Computed values

Crystal, Space group, System, Theory, Strain-induced change in total energy [meV atom⁻¹], Shear stress [GPa]
LiAgAlInS4, I-4, +0.75% shear strain between [001] and [100], PET-OMat-S+D3(BJ) (machine-learned potential), 0.092, 0.192